r2SCAN meta-GGA predicts that Ta4W18AsP (P4mm) has a calculated density of 17.86 g/cc, an energy relative to the most stable decomposition products of 100 meV atom⁻¹, a cohesive energy per atom of 7.64 eV atom⁻¹ and an electronic density of states at the Fermi level N(EF) of 0.31 per eV per atom.
PBE0 gives Ca24Mg7PdO32 (C2/m) a calculated density of 3.56 g/cc.